First-principles data

Task: estimate the r2SCAN+U result for HgSc₅Cr₅F₃₀ (space group P1) (remark: the magnetic order is undecided).
Answer: maximum local magnetic moment 2.40 μ_B, magnetic polarization J 0.06 T and energy gain of the FM state over the most stable alternative spin configuration -3 meV per magnetic atom